Computed values

crystal & symmetry & case & theory & average volume per atom [Å^3/atom] \\
\hline
AlGaAs$_{2}$ & Cm, no. 8 & ordered P3m1 structure & GGA-PBE & 23.8 \\
double perovskite InAgCs$_{2}$Br$_{6}$ & - & external pressure of 4.5 GPa & GGA-PBE & 30.9 \\